Task: estimate the N12 result for Sc6ZnCd4Si (Amm2) (remark: doubtful: it includes the strain energy of another functional's geometry).
Answer: excess enthalpy over a mechanical mixture of Cmmm Sc6Zn5Si and Cmmm Sc6Cd5Si 20.62 meV/atom